Relaxed structures from a DFT study of interstitial O in GaAl3P4 (P-43m)

They can include metastable forms and reference structures, such as a clean host or a free molecule. Learned potentials proposed many of the starting structures, and made any amorphous part.

A periodic cell (Al18Ga6OP24, charge +1, atomic moments summing to 0.5 μB), relaxed in r2SCAN with forces of up to 0.46 eV/Å left:
49
Lattice="-5.4726 -5.4726 5.4726 -5.4726 5.4726 5.4726 -5.4726 0 -10.9453" pbc="T T T"
P -6.896 1.353 -6.785
Al -8.038 -2.583 -5.679
Ga -10.91 -0.035 -5.49
Ga -5.522 -0.008 -5.421
Al -8.238 2.777 -5.448
P -9.645 -4.035 -4.747
P -12.163 -1.521 -4.115
P -9.566 1.353 -4.126
P -6.864 -1.389 -4.044
O -9.579 -4.114 -3.058
Al -13.596 -0.081 -2.805
Al -2.804 0.001 -2.804
Al -10.909 2.742 -2.79
Al -8.237 0.012 -2.714
Al -10.865 -2.813 -2.525
P -12.257 1.343 -1.452
P -4.098 -1.373 -1.38
P -6.857 1.381 -1.381
P -6.813 -4.071 -1.28
P -9.57 -1.325 -1.285
P -9.638 4.071 -1.303
Ga -5.477 -0.003 -0.041
Al -8.217 2.713 0.016
Al -8.202 -2.707 0.062
Ga -10.977 0.037 0.054
P -4.105 1.381 1.293
P -9.651 -4.055 1.364
P -6.808 -1.349 1.38
P -12.46 -1.226 1.418
P -9.573 1.363 1.401
P -6.861 4.099 1.357
Al -5.426 -2.765 2.671
Al -11.021 -2.664 2.733
Al -2.734 0.061 2.662
Al -5.491 2.69 2.677
Al -8.194 -0.008 2.751
Al -10.937 2.716 2.763
Al -13.765 0.081 2.975
P -6.879 -4.102 3.976
P -4.086 -1.328 3.999
P -4.078 4.043 3.997
P -9.569 -1.373 4.097
P -6.817 1.347 4.11
Ga -5.615 5.32 5.235
Al -8.176 -2.754 5.427
Al -8.197 2.724 5.447
Ga -10.921 -0.033 5.49
P -9.512 1.317 6.819
P -6.838 4.11 6.822

A periodic cell (Al36Ga12OP48, charge -2), relaxed in r2SCAN with forces of up to 0.11 eV/Å left:
97
Lattice="5.4726 10.9453 5.4726 5.4726 5.4726 -10.9453 -5.4726 10.9453 -5.4726" pbc="T T T"
P 1.143 17.777 -15.075
Al 0.053 13.732 -13.667
P 1.476 15.148 -12.424
P 4.108 23.292 -12.293
P 4.121 17.786 -12.09
Al 2.724 13.732 -11.003
Ga 0.054 16.393 -10.997
Al 2.739 8.227 -10.949
Ga 0.008 10.983 -10.943
Ga 5.489 16.41 -10.855
Al 2.726 19.181 -10.89
P 4.094 9.614 -9.593
P 6.816 12.343 -9.585
P 1.382 12.361 -9.595
P -1.356 15.077 -9.591
P 1.346 17.8 -9.563
P 6.862 17.818 -9.553
P 4.106 20.567 -9.56
P 4.083 15.038 -9.549
Al 2.734 5.482 -8.202
Al 5.411 8.224 -8.205
Al -2.733 10.965 -8.209
Al 2.727 10.963 -8.234
Al 8.207 11.016 -8.208
Al -0.002 13.704 -8.221
Al 5.458 13.686 -8.208
Al 2.725 16.432 -8.21
Al 5.474 19.184 -8.208
Al 2.749 21.927 -8.195
P 1.392 9.554 -6.877
P 6.85 9.581 -6.861
P -1.34 12.311 -6.893
P 4.098 12.32 -6.851
P 4.103 17.809 -6.853
P 4.088 6.842 -6.817
P 1.361 15.079 -6.837
P 6.836 15.061 -6.845
P 1.371 20.547 -6.845
P 6.844 20.548 -6.84
P 4.117 23.306 -6.845
Al 2.743 2.759 -5.464
Ga -0.011 5.489 -5.465
Al -2.736 8.214 -5.475
Al 2.725 8.201 -5.463
Ga 0.022 10.935 -5.501
Ga 5.471 10.944 -5.487
Al 2.736 13.693 -5.478
Al 8.194 13.685 -5.463
Ga 5.465 16.429 -5.476
Ga 10.85 16.403 -5.495
Ga 0.028 16.541 -5.505
Al 2.759 19.191 -5.476
Al -2.524 13.487 -5.164
P 1.372 6.837 -4.083
P -1.346 9.547 -4.137
P 4.096 9.592 -4.113
P 1.41 12.309 -4.134
P 6.828 12.319 -4.1
P 9.542 15.03 -4.089
P 4.095 15.065 -4.105
P -1.338 15.294 -4.136
P 1.407 17.846 -4.098
P 6.844 17.793 -4.114
P 4.117 20.548 -4.108
O -1.594 12.555 -3.883
Al -0.317 13.488 -2.95
Al -2.528 11.273 -2.949
Al 0.038 2.782 -2.704
Al 2.721 5.437 -2.705
Al -2.726 5.491 -2.747
Al -0.008 8.216 -2.741
Al 5.462 8.236 -2.748
Al 2.73 10.963 -2.742
Al 5.46 13.693 -2.738
Al 2.689 16.389 -2.716
Al 5.469 19.15 -2.745
Al 0.003 19.176 -2.73
P 1.277 14.968 -1.47
P -1.36 6.845 -1.37
P 4.081 6.896 -1.403
P 1.355 9.601 -1.363
P 4.09 12.336 -1.369
P 6.832 15.06 -1.368
P 4.086 17.783 -1.386
P 1.359 20.545 -1.364
P 1.471 4.017 -1.288
Ga 0.049 5.44 -0.044
Al 2.722 8.23 -0.003
Ga 5.472 10.977 0
Al 2.693 13.729 -0.039
Ga 0.035 16.389 -0.044
P 4.106 9.593 1.362
P 6.843 12.337 1.371
P 4.1 15.049 1.364
P 1.366 17.79 1.357
Al 2.736 10.961 2.73
P 4.078 12.34 4.07

A periodic cell (Al36Ga12OP48), relaxed in r2SCAN with forces of up to 0.35 eV/Å left:
97
Lattice="5.4726 10.9453 5.4726 5.4726 5.4726 -10.9453 -5.4726 10.9453 -5.4726" pbc="T T T"
Al 2.488 16.233 -13.912
Al 2.736 21.868 -13.678
O 3.23 17.471 -13.01
P 1.296 14.976 -12.332
P 4.09 23.258 -12.325
P 4.351 18.084 -12.057
Al 2.729 13.677 -10.965
Ga 0.003 16.422 -10.966
Al 2.743 8.215 -10.939
Ga 5.475 10.94 -10.941
Ga -0.003 10.957 -10.939
Ga 5.48 21.929 -10.934
Al 2.778 19.285 -10.795
P 4.115 9.572 -9.564
P 1.374 12.323 -9.572
P -1.364 15.07 -9.567
P 4.096 15.053 -9.594
P 1.386 17.792 -9.588
P 4.137 20.634 -9.47
Al 0.017 8.231 -8.215
Al 5.488 8.169 -8.222
Al 2.743 10.946 -8.212
Al -0.001 13.685 -8.211
Al 5.462 13.678 -8.225
Al 2.737 16.418 -8.213
Al 8.19 16.422 -8.223
Al -0.003 19.14 -8.212
Al 5.481 19.174 -8.182
Al 2.703 21.935 -8.156
Al 5.407 24.588 -8.218
P -1.377 12.313 -6.857
P 6.825 15.052 -6.86
P 9.527 17.801 -6.888
P 4.094 6.841 -6.85
P 6.861 9.541 -6.834
P 1.376 9.593 -6.839
P 4.106 12.315 -6.849
P 1.372 15.045 -6.846
P 4.1 17.792 -6.849
P 1.352 20.517 -6.839
P 6.85 20.537 -6.826
P 4.066 23.272 -6.805
Ga 0.004 5.486 -5.473
Al 2.734 8.211 -5.475
Ga 5.471 10.927 -5.486
Ga -0.015 10.955 -5.476
Al -2.752 13.643 -5.468
Al 2.736 13.673 -5.478
Al 8.181 13.672 -5.488
Ga -0.014 16.397 -5.475
Ga 5.474 16.424 -5.476
Al 2.73 19.153 -5.479
Al 2.729 2.763 -5.449
P -1.378 9.533 -4.156
P -4.236 12.268 -4.243
P 1.373 6.852 -4.098
P 4.103 9.569 -4.104
P 1.365 12.319 -4.096
P 6.824 12.311 -4.11
P -1.369 15.013 -4.088
P 9.542 15.033 -4.127
P 4.102 15.05 -4.115
P 1.36 17.781 -4.118
P 6.846 17.794 -4.104
P 4.1 20.522 -4.111
Al 2.778 16.459 -2.757
Al -0.015 19.144 -2.759
Al 0.002 2.741 -2.729
Al -2.735 5.478 -2.734
Al 2.732 5.475 -2.729
Al -0.015 8.21 -2.74
Al 2.734 10.941 -2.739
Al 5.465 13.684 -2.742
Al 0.136 13.794 -2.708
Al 8.203 16.41 -2.743
Al 2.727 21.883 -2.744
P 1.376 4.101 -1.361
P -1.366 6.841 -1.369
P 4.097 6.841 -1.366
P 1.357 9.579 -1.374
P 4.093 12.321 -1.375
P 6.833 15.051 -1.37
P 4.131 17.804 -1.393
P 1.348 20.506 -1.399
P 1.456 15.143 -1.334
Al 2.726 8.207 -0.007
Ga 5.463 10.951 0
Al 2.763 13.699 0.01
Al 2.731 19.133 -0.044
Ga 0.054 10.953 0.052
P 1.375 6.836 1.373
P 4.086 9.582 1.36
P 6.836 12.321 1.372
P 1.39 12.355 1.39
P 4.118 15.065 1.377
P 1.374 17.808 1.376
Ga 5.374 10.914 5.375

A periodic cell (Al36Ga12OP48, charge -1, atomic moments summing to 0.5 μB), relaxed in r2SCAN with forces of up to 0.18 eV/Å left:
97
Lattice="5.4726 10.9453 5.4726 5.4726 5.4726 -10.9453 -5.4726 10.9453 -5.4726" pbc="T T T"
P 1.142 17.778 -15.065
Al 0.06 13.745 -13.69
P 1.467 15.156 -12.394
P 4.114 23.307 -12.291
P 4.118 17.772 -12.073
Al 2.756 13.742 -10.992
Ga 0.054 16.439 -10.987
Al 2.741 8.236 -10.945
Ga 0.02 10.997 -10.942
Al 2.735 19.202 -10.882
Ga 5.513 16.408 -10.848
P 4.1 9.625 -9.593
P 1.39 12.375 -9.592
P 6.829 12.354 -9.583
P -1.344 15.093 -9.588
P 1.357 17.816 -9.552
P 4.097 15.047 -9.538
P 4.117 20.579 -9.549
Al 2.738 5.495 -8.198
Al 5.417 8.245 -8.2
Al -2.725 10.977 -8.214
Al 2.735 10.975 -8.229
Al 8.212 11.029 -8.2
Al 0.012 13.724 -8.217
Al 5.47 13.689 -8.198
Al 2.736 16.445 -8.202
Al 5.483 19.188 -8.204
Al 2.757 21.947 -8.196
P 1.395 9.557 -6.876
P 6.861 9.589 -6.856
P -1.333 12.319 -6.889
P 4.091 6.861 -6.817
P 4.102 12.327 -6.844
P 1.371 15.089 -6.83
P 6.843 15.064 -6.842
P 4.11 17.817 -6.846
P 1.383 20.567 -6.84
P 6.849 20.557 -6.837
P 4.134 23.324 -6.842
Al 2.752 2.777 -5.468
Ga -0.01 5.501 -5.465
Al -2.732 8.221 -5.485
Al 2.729 8.214 -5.455
Ga 0.036 10.944 -5.511
Ga 5.475 10.951 -5.484
Al 2.741 13.7 -5.473
Al 8.197 13.693 -5.459
Ga 5.473 16.436 -5.476
Ga 10.856 16.414 -5.504
Ga 0.04 16.56 -5.507
Al 2.767 19.206 -5.477
Al -2.509 13.512 -5.169
P 1.376 6.844 -4.081
P -1.339 9.545 -4.135
P 4.102 9.603 -4.111
P 1.416 12.305 -4.128
P 6.83 12.328 -4.1
P 9.548 15.045 -4.092
P 4.103 15.071 -4.106
P -1.328 15.315 -4.136
P 6.849 17.799 -4.113
P 1.417 17.855 -4.098
P 4.128 20.558 -4.109
O -1.586 12.587 -3.883
Al -2.499 11.293 -2.977
Al -0.301 13.505 -2.968
Al 0.045 2.792 -2.702
Al -2.721 5.5 -2.742
Al 2.733 5.46 -2.697
Al 0.004 8.223 -2.731
Al 5.474 8.263 -2.743
Al 2.745 10.971 -2.731
Al 5.467 13.703 -2.733
Al 2.687 16.388 -2.726
Al 0.012 19.186 -2.732
Al 5.472 19.155 -2.748
P 1.27 14.966 -1.454
P -1.348 6.849 -1.363
P 4.099 6.911 -1.403
P 1.369 9.605 -1.358
P 4.102 12.344 -1.361
P 6.836 15.074 -1.366
P 4.082 17.783 -1.392
P 1.368 20.557 -1.368
P 1.483 4.021 -1.281
Ga 0.061 5.45 -0.035
Al 2.738 8.24 0.002
Ga 5.48 10.986 0.009
Al 2.704 13.731 -0.031
Ga 0.033 16.403 -0.043
P 4.111 9.603 1.37
P 1.4 12.35 1.398
P 6.853 12.353 1.371
P 4.107 15.061 1.369
P 1.374 17.796 1.355
Al 2.742 10.969 2.74
P 4.086 12.354 4.073

A periodic cell (Al18Ga6OP24, charge -2), relaxed in r2SCAN with forces of up to 0.18 eV/Å left:
49
Lattice="-5.4726 -5.4726 5.4726 -5.4726 5.4726 5.4726 -5.4726 0 -10.9453" pbc="T T T"
P -6.83 1.325 -6.884
Al -8.221 -2.79 -5.509
Ga -5.492 -0.142 -5.541
Al -8.219 2.714 -5.52
P -9.6 -4.15 -4.156
P -4.125 1.12 -4.176
P -9.591 1.33 -4.188
P -6.867 -1.446 -4.139
Al -10.922 -2.757 -2.776
Al -2.734 -0.101 -2.787
Al -8.169 0.015 -2.796
Al -10.955 2.686 -2.817
P -9.568 -1.352 -1.482
P -6.752 1.426 -1.518
P -9.576 4.028 -1.46
P -4.086 -1.431 -1.415
P -12.339 1.345 -1.439
P -6.943 -4.051 -1.325
Ga -5.422 0.036 -0.125
Al -8.175 2.676 -0.089
Ga -10.936 -0.034 -0.049
Al -8.419 -2.556 0.247
P -12.381 -1.357 1.305
P -6.629 -1.361 1.285
P -4.069 1.334 1.337
P -9.599 1.397 1.294
P -6.839 4.036 1.332
O -9.392 -1.597 1.497
Al -10.649 -2.552 2.463
Al -8.434 -0.341 2.462
Al -5.423 -2.747 2.691
Al -13.678 0.004 2.727
Al -2.73 -0.048 2.691
Al -5.511 2.639 2.699
Al -10.976 2.672 2.729
P -6.862 -4.113 4.031
P -6.937 1.239 3.964
P -4.13 4.047 4.036
P -4.086 -1.4 4.085
P -9.615 -1.367 4.264
Ga -5.519 -0.012 5.379
Al -8.2 2.643 5.388
Ga -5.494 5.441 5.402
Al -8.205 -2.749 5.47
Ga -11.022 0.031 5.474
P -6.818 -1.404 6.813
P -9.565 1.333 6.823
P -6.857 4.053 6.766
Al -8.216 -0.05 8.16

A periodic cell (Al36Ga12OP48, charge -2), relaxed in r2SCAN with forces of up to 0.14 eV/Å left:
97
Lattice="5.4726 10.9453 5.4726 5.4726 5.4726 -10.9453 -5.4726 10.9453 -5.4726" pbc="T T T"
Al 0.02 13.715 -13.656
P 4.112 12.326 -12.301
P 1.397 15.082 -12.304
P 4.114 23.269 -12.301
Al 2.778 19.148 -10.991
Al 2.769 8.243 -10.932
Ga 0.012 10.954 -10.933
Al -2.719 13.702 -10.932
Al 2.747 13.699 -10.93
Ga 0.022 16.435 -10.928
Ga 5.449 21.921 -10.853
P 4.121 9.61 -9.554
P 1.382 12.322 -9.568
P -1.357 15.061 -9.565
P 4.125 15.073 -9.588
P 1.404 17.809 -9.585
P 6.85 17.773 -9.559
P 6.841 12.336 -9.546
P 4.088 20.511 -9.543
P 6.847 23.288 -9.533
Al 2.752 5.481 -8.198
Al 5.494 8.226 -8.203
Al -2.729 10.943 -8.208
Al 2.763 10.989 -8.158
Al 8.208 10.952 -8.199
Al 0.013 13.688 -8.2
Al 5.433 13.676 -8.172
Al 2.753 16.425 -8.218
Al 0.013 19.159 -8.224
Al 5.488 19.154 -8.204
Al 2.74 21.889 -8.2
P 1.369 9.535 -6.885
P 6.883 15.038 -6.863
P 1.363 15.084 -6.894
P 4.122 6.853 -6.838
P 6.837 9.6 -6.827
P -1.361 12.303 -6.84
P 4.009 12.426 -6.759
P 4.123 17.797 -6.839
P 1.37 20.533 -6.842
P 6.854 20.532 -6.835
P 4.113 23.274 -6.837
Al 2.739 8.216 -5.474
Ga -0.017 10.847 -5.494
Ga -5.456 10.954 -5.465
Ga 5.431 11.006 -5.507
Al -2.722 13.689 -5.467
Al 8.221 13.681 -5.463
Ga -0.003 16.431 -5.483
Ga 5.572 16.45 -5.504
Al 2.741 19.165 -5.472
Al 2.533 13.9 -5.164
P 1.356 6.847 -4.124
P -1.407 9.535 -4.108
P 4.132 9.574 -4.12
P 1.353 12.099 -4.127
P -4.089 12.323 -4.097
P 6.864 12.302 -4.102
P -1.414 15.085 -4.119
P 4.333 15.081 -4.127
P 9.588 15.06 -4.097
P 1.353 17.845 -4.125
P 6.892 17.815 -4.106
P 4.117 20.522 -4.103
O 1.576 14.851 -3.905
Al 2.527 16.111 -2.952
Al 0.316 13.901 -2.949
Al 0.019 2.758 -2.725
Al -2.721 5.48 -2.726
Al 2.733 5.494 -2.746
Al 0.004 8.214 -2.739
Al 2.748 10.893 -2.731
Al -2.68 10.989 -2.716
Al 5.533 13.684 -2.727
Al 5.442 19.096 -2.729
Al 0.008 19.165 -2.736
P -1.28 12.427 -1.471
P 4.002 17.703 -1.477
P 1.385 4.118 -1.364
P 4.084 6.878 -1.394
P 4.098 12.331 -1.381
P 1.377 20.524 -1.362
P 1.359 9.573 -1.348
P 6.865 15.064 -1.346
P 1.353 15.079 -1.147
Ga 5.425 16.46 -0.053
Ga 0.023 5.49 0.017
Al 2.727 8.214 0.008
Ga -0.028 11.007 -0.048
Ga 5.473 10.961 -0.006
Al 2.75 19.097 -0.037
Al 2.751 13.683 0.054
P 4.111 9.588 1.364
P 6.852 12.329 1.374
P 4.132 15.064 1.385
Al 2.753 10.944 2.734
P 4.115 12.329 4.107

A periodic cell (Al36Ga12OP48), relaxed in r2SCAN with forces of up to 0.29 eV/Å left:
97
Lattice="5.4726 10.9453 5.4726 5.4726 5.4726 -10.9453 -5.4726 10.9453 -5.4726" pbc="T T T"
Al 2.731 10.957 -13.678
Al -0.005 13.692 -13.677
Al 2.707 16.438 -13.669
P 4.089 12.324 -12.301
P 1.352 15.059 -12.301
P 4.096 17.787 -12.307
P 4.097 23.265 -12.313
Al 2.733 8.221 -10.954
Ga -0.035 16.508 -11.038
Ga 5.469 5.491 -10.946
Ga -0.005 10.951 -10.929
Al 2.73 13.695 -10.925
Ga 5.475 16.421 -10.937
Al 2.735 19.138 -10.923
Ga 5.468 21.893 -10.943
P -1.646 15.331 -9.815
P 4.117 9.585 -9.599
P 1.407 12.286 -9.562
P 4.111 15.047 -9.568
P 1.356 17.758 -9.569
P 6.843 17.795 -9.571
P 4.102 20.522 -9.573
P 6.832 23.268 -9.572
O -0.866 14.611 -8.631
Al 0 8.22 -8.208
Al 5.483 8.247 -8.239
Al -2.714 10.944 -8.193
Al 2.771 10.927 -8.205
Al 5.48 13.677 -8.202
Al 2.736 16.388 -8.195
Al -0.002 19.141 -8.208
Al 5.471 19.158 -8.204
Al 2.742 21.884 -8.199
Al 0.207 13.486 -7.945
P 4.075 6.917 -6.91
P 4.093 17.791 -6.85
P 1.369 9.59 -6.839
P 6.852 9.567 -6.828
P 4.123 12.306 -6.829
P 6.843 15.053 -6.84
P 1.364 20.518 -6.841
P 6.833 20.537 -6.843
P 4.1 23.27 -6.839
P -1.348 12.218 -6.743
P 1.49 15.019 -6.729
Al 2.728 8.237 -5.477
Ga 5.489 10.94 -5.46
Al -2.709 13.688 -5.485
Al 8.209 13.687 -5.467
Ga 0.007 16.39 -5.486
Ga 5.466 16.422 -5.477
Al 2.73 19.151 -5.473
Ga 0.005 10.884 -5.39
Al 2.811 13.654 -5.39
P 1.253 6.962 -4.134
P -1.424 9.578 -4.062
P 4.11 9.574 -4.096
P -4.105 12.341 -4.112
P 1.385 12.298 -4.067
P 6.851 12.319 -4.087
P -1.36 15.046 -4.1
P 4.131 15.061 -4.067
P 9.577 15.059 -4.105
P 1.355 17.791 -4.11
P 6.834 17.803 -4.117
P 4.098 20.522 -4.106
Al 2.59 5.622 -2.783
Al 8.201 16.437 -2.762
Al 0.01 2.751 -2.741
Al -0.062 8.258 -2.7
Al 2.749 10.933 -2.709
Al 0.001 13.675 -2.726
Al 5.472 13.686 -2.729
Al -2.73 16.408 -2.729
Al 2.721 16.422 -2.74
Al -0.004 19.154 -2.733
P 1.389 4.121 -1.391
P 4.095 6.821 -1.391
P 4.112 12.319 -1.354
P 1.367 15.05 -1.364
P 6.798 15.1 -1.406
P 4.074 17.814 -1.385
P 1.355 20.535 -1.373
P 1.374 9.57 -1.349
Al 8.131 13.694 -0.088
Ga 0.009 5.479 -0.009
Al 2.75 8.193 0.006
Ga 5.487 10.946 0.017
Al 2.738 13.688 0.007
Ga 5.432 16.45 -0.01
Al 2.715 19.167 0.003
P 1.378 6.835 1.378
P 4.103 9.578 1.371
P 6.867 12.328 1.378
P 4.102 15.063 1.373
Al 2.737 10.948 2.737
P 4.1 12.332 4.093

A periodic cell (Al36Ga12OP48), relaxed in r2SCAN with forces of up to 0.34 eV/Å left:
97
Lattice="5.4726 10.9453 5.4726 5.4726 5.4726 -10.9453 -5.4726 10.9453 -5.4726" pbc="T T T"
Al 2.713 10.959 -13.67
Al 0.022 13.732 -13.73
P 4.1 12.31 -12.307
P 1.386 15.04 -12.301
P 4.1 17.793 -12.315
Al 2.723 8.22 -10.923
Ga 5.476 10.942 -10.938
Al 2.736 13.66 -10.923
Ga 0.023 16.41 -10.931
Ga 5.47 16.42 -10.945
Al 2.738 19.16 -10.942
P 4.108 9.571 -9.569
P 1.348 12.278 -9.58
P -1.361 15.044 -9.57
P 4.105 15.047 -9.575
P 1.387 17.791 -9.559
P 6.835 17.797 -9.575
P 4.107 20.533 -9.581
Al 2.79 5.439 -8.204
Al 5.481 8.202 -8.204
Al 2.723 10.906 -8.198
Al 0.001 13.664 -8.212
Al 5.472 13.68 -8.207
Al 2.748 16.409 -8.197
Al 8.206 16.43 -8.21
Al 0.013 19.159 -8.197
Al 5.47 19.165 -8.206
Al 2.728 21.911 -8.242
Al 0.24 8.013 -7.953
P -1.368 12.286 -6.86
P 4.088 12.313 -6.858
P 6.836 15.061 -6.85
P 1.339 20.571 -6.869
P 4.067 23.365 -6.944
P 4.13 6.829 -6.826
P 6.843 9.58 -6.842
P 1.365 15.043 -6.845
P 4.108 17.795 -6.836
P 9.56 17.807 -6.841
P 6.817 20.536 -6.827
P 1.504 9.537 -6.706
Ga 5.418 22.014 -5.605
Al 2.728 2.769 -5.482
Al -2.71 8.22 -5.481
Ga 0.017 10.913 -5.478
Ga 5.465 10.95 -5.481
Al -2.717 13.662 -5.469
Al 2.733 13.677 -5.477
Al 8.21 13.693 -5.487
Ga 0.013 16.416 -5.462
Ga 5.478 16.419 -5.456
Al 2.673 19.163 -5.549
Ga 0.001 5.434 -5.412
Al 2.825 8.175 -5.378
P 3.851 20.811 -4.355
P 1.385 6.824 -4.069
P -1.357 9.573 -4.096
P 4.144 9.587 -4.061
P -4.092 12.309 -4.098
P 1.363 12.318 -4.108
P 6.834 12.332 -4.123
P -1.366 15.048 -4.104
P 4.101 15.048 -4.109
P 9.601 15.06 -4.144
P 6.902 17.732 -4.086
P 1.392 17.798 -4.1
O 4.833 20.155 -3.296
Al 2.606 22.025 -2.779
Al -0.052 2.786 -2.713
Al 2.75 5.46 -2.712
Al 0.004 8.2 -2.725
Al -2.728 10.937 -2.729
Al 2.727 10.947 -2.74
Al 0.001 13.682 -2.735
Al 5.474 13.692 -2.738
Al -2.733 16.417 -2.738
Al 2.757 16.416 -2.73
Al 0.012 19.166 -2.743
P 1.379 4.094 -1.352
P 4.114 6.847 -1.358
P 1.37 9.577 -1.366
P 4.08 12.339 -1.385
P 1.361 15.063 -1.375
P 6.839 15.067 -1.369
P -1.368 17.801 -1.383
P 1.39 20.537 -1.391
P 4.117 17.722 -1.301
Ga 0.01 0.019 -0.021
Al 2.74 8.213 0.006
Ga 5.438 10.974 -0.01
Al 2.72 13.694 0
Ga 0.001 16.435 -0.003
P 6.743 12.422 1.337
P 1.372 6.845 1.372
P 4.104 9.588 1.371
P 4.059 15.057 1.395
P 1.376 17.809 1.359

A periodic cell (Al36Ga12OP48), relaxed in r2SCAN with forces of up to 0.21 eV/Å left:
97
Lattice="5.4726 10.9453 5.4726 5.4726 5.4726 -10.9453 -5.4726 10.9453 -5.4726" pbc="T T T"
P 1.357 17.794 -15.051
P 1.358 15.044 -12.322
Ga -0.024 16.412 -10.96
Al 2.668 19.128 -11.017
Ga 5.46 21.866 -10.954
Al 2.744 13.713 -10.936
Al 2.831 8.238 -10.845
Ga 0.061 11.092 -10.803
P 4.004 20.492 -9.689
P -1.385 15.045 -9.583
P 4.109 15.06 -9.582
P 1.344 17.772 -9.593
P 6.834 23.242 -9.573
P 4.16 9.633 -9.522
P 1.41 12.433 -9.459
Al 5.219 18.926 -8.44
Al -0.001 8.223 -8.218
Al 5.477 8.214 -8.2
Al 2.75 10.97 -8.17
Al -0.041 13.721 -8.152
Al 5.476 13.693 -8.207
Al 2.655 16.347 -8.223
Al 8.19 16.427 -8.214
Al 2.754 21.856 -8.212
Al 5.467 24.616 -8.21
O 6.029 19.969 -7.39
P 4.086 6.847 -6.861
P 6.817 9.589 -6.865
P 3.994 17.687 -6.871
P 1.369 9.583 -6.845
P -1.396 12.307 -6.841
P 4.118 12.337 -6.82
P 1.322 15.045 -6.796
P 6.848 15.053 -6.84
P 9.555 17.811 -6.847
P 1.362 20.524 -6.845
P 4.122 23.236 -6.835
P 7.087 20.803 -6.569
Al 2.736 8.214 -5.478
Ga -0.007 10.947 -5.477
Ga 5.485 10.952 -5.461
Al -2.746 13.686 -5.471
Al 2.735 13.693 -5.46
Al 8.212 13.681 -5.469
Ga 5.462 16.423 -5.499
Al 2.748 19.16 -5.501
Al 2.735 24.614 -5.487
Ga -0.001 16.454 -5.45
P 1.37 6.841 -4.115
P -1.377 9.569 -4.117
P 4.106 9.581 -4.108
P 1.366 12.317 -4.106
P 6.862 12.313 -4.087
P -1.373 15.059 -4.108
P 4.11 15.061 -4.1
P 9.577 15.052 -4.106
P 1.382 17.819 -4.094
P 6.834 17.806 -4.124
P 4.126 20.537 -4.132
Al 0.035 8.238 -2.758
Al -2.749 10.933 -2.755
Al 8.193 16.421 -2.756
Al -0.005 2.745 -2.739
Al 2.732 5.475 -2.741
Al -2.636 5.578 -2.721
Al 5.472 8.206 -2.743
Al 2.752 10.962 -2.744
Al -0.008 13.681 -2.746
Al 5.481 13.687 -2.742
Al -2.731 16.42 -2.73
Al 2.736 16.425 -2.74
Al -0.003 19.164 -2.731
Al 2.734 21.874 -2.749
P 1.365 4.112 -1.371
P 4.097 6.851 -1.374
P 1.4 9.576 -1.399
P -1.386 12.304 -1.401
P 4.106 12.336 -1.374
P 1.364 15.05 -1.385
P 6.845 15.051 -1.375
P -1.368 17.794 -1.369
P 4.103 17.795 -1.379
P 1.363 20.526 -1.368
P -1.302 6.919 -1.343
Ga -0.005 10.909 -0.062
Ga 0.037 5.501 0.012
Al 2.749 8.225 0.002
Ga 5.471 10.956 -0.003
Al 2.719 13.689 -0.008
Ga 5.469 16.415 -0.009
Al 2.723 19.143 -0.007
P 1.356 12.259 1.295
P 1.393 6.867 1.383
P 4.108 9.594 1.375
P 6.842 12.318 1.371
P 4.088 15.056 1.371
Ga 5.461 10.955 5.462

A periodic cell (Al18Ga6OP24), relaxed in HSE06 with forces of up to 0.50 eV/Å left:
49
Lattice="-5.4726 -5.4726 5.4726 -5.4726 5.4726 5.4726 -5.4726 0 -10.9453" pbc="T T T"
P -6.853 1.376 -6.882
P -9.555 -1.333 -6.839
Al -8.221 -2.74 -5.474
Ga -5.493 0.01 -5.513
Al -8.237 2.719 -5.53
P -9.706 -4.109 -4.249
P -6.847 -1.361 -4.103
P -9.588 1.38 -4.118
Al -10.938 -2.741 -2.762
Al -2.736 0.074 -2.792
Al -11.007 2.704 -2.761
Al -5.36 -2.597 -2.731
Al -8.215 0.017 -2.749
O -7.726 -4.399 -2.077
P -9.568 -1.358 -1.38
P -4.035 -1.258 -1.356
P -12.349 1.359 -1.375
P -6.855 1.395 -1.388
P -9.658 4.041 -1.398
P -6.607 -3.783 -1.119
Ga -0.099 0.013 -0.111
Ga -10.961 0.012 -0.016
Ga -5.47 0.065 -0.009
Al -8.232 2.749 -0.03
Al -8.19 -2.571 0.127
P -9.593 -4.064 1.324
P -12.34 -1.405 1.3
P -6.869 4.129 1.341
P -1.384 -1.342 1.354
P -9.592 1.397 1.367
P -4.103 1.42 1.355
P -6.813 -1.234 1.451
Al -13.941 -0.165 2.491
Al -10.97 -2.718 2.713
Al -5.456 -2.677 2.745
Al -2.749 0.026 2.707
Al -5.501 2.76 2.71
Al -8.229 0.08 2.779
P -6.881 -4.036 4.034
P -9.599 -1.339 4.086
P -6.85 1.422 4.12
P -4.137 4.113 4.069
Al -8.217 -2.692 5.452
Ga -10.904 0.025 5.519
Ga -5.482 0.018 5.462
Al -8.211 2.779 5.478
P -6.845 -1.348 6.835
P -9.558 1.416 6.868
Al -8.223 0.005 8.203
